Calculations on one Nb atom on a free-standing 1H-MoSe2 sheet with an O impurity on one Se site of the upper surface with r²SCAN+rVV10 (remark: this method missed its lab check; the highest hop lies on one face, not in the crossing) yield a transition-state energy for penetration relative to the free atom of -1.81 eV, a ΔE_TS for passing through the sheet (ref. bulk Nb) of 4.95 eV and a transition-state energy of through-layer migration, adatom on the pristine layer as reference of 0.38 eV.
Calculations on one H atom on free-standing monolayer h-BN with a 21.8° tilt boundary of pentagons and heptagons, with B-B bonds (the relaxed defect's two sides differ, and one is called the upper) with r²SCAN+rVV10 (remark: r2SCAN+rVV10 missed the one such barrier measured) yield a transition-state energy for permeation relative to the free atom of 0.14 eV, a permeation transition-state energy relative to ½ H2 of 2.47 eV and a relative energy of the penetration transition state, pristine-sheet adatom reference of 0.22 eV.
Calculations on one Pb atom on unsupported 1T-PtSe2 monolayer with one missing Pt atom with rev-vdW-DF2 on r²SCAN+rVV10 geometries (remark: the same calculation in r2SCAN+rVV10 missed its lab check; the atom pulls one of the sheet's from its place) yield a transition-state energy for penetration relative to the free atom of -2.49 eV and a transition-state energy of through-layer migration, adatom on the pristine layer as reference of -0.83 eV.
Calculations on one H atom on free-standing graphene with a Stone-Wales defect with r²SCAN+rVV10 (remark: not checked against measurements; roughly relaxed, and needn't be a minimum or a saddle) yield an energy at the narrowest point of the widest pore, relative to the free atom of 1.36 eV.
With rev-vdW-DF2 on r²SCAN+rVV10 geometries, we obtain for one Sc atom on substrate-free graphene with a V_6 hole (one C6 ring removed) and one F attached to each of its 6 rim atoms (remark: the same calculation in r2SCAN+rVV10 missed its lab check) a transition-state energy for penetration relative to the free atom of -1.99 eV and a transition-state energy of through-layer migration, adatom on the pristine layer as reference of -0.44 eV.
With HSE06-D3(BJ) on r²SCAN+rVV10 geometries, we obtain for atomic chlorine (one atom) on free-standing pristine ML 1H-WSe2 (remark: r2SCAN+rVV10 missed the one such barrier measured; bonds of the sheet break open; new bonds form within the sheet; partly strain, at r2SCAN+rVV10's lattice constant) a transition-state energy for permeation relative to the free atom of 5.44 eV and a permeation transition-state energy relative to ½ Cl2 of 6.76 eV.
With rev-vdW-DF2 on r²SCAN+rVV10 geometries, we obtain for Ca adatom on free-standing 1H-MoSe2 monolayer with a MoSe_3 vacancy cut from the upper face, one Mo removed with three of its Se neighbours (remark: the same calculation in r2SCAN+rVV10 missed its lab check; the saddle is unconfirmed) a transition-state energy for penetration relative to the free atom of -2.80 eV and a transition-state energy of through-layer migration, adatom on the pristine layer as reference of -1.78 eV.
With RPBE-D3(0) on r²SCAN+rVV10 geometries, we obtain for one Se atom on free-standing graphene with a divacancy rebuilt as three pentagons and three heptagons (remark: r2SCAN+rVV10 missed the one such barrier measured; bonds of the sheet break open; partly strain, at r2SCAN+rVV10's lattice constant) a transition-state energy for permeation relative to the free atom of 3.65 eV.